DFT results

1. H-precovered InP(001)-(2×2), reaction site excepted, reaction CH3* → CH3(g) (desorption of a radical) at a surface P atom, one H on each dimer, a neighbouring P bears H, 1.39 nm² cell: r2SCAN+rVV10 length of the P-C bond before it breaks 1.84 Å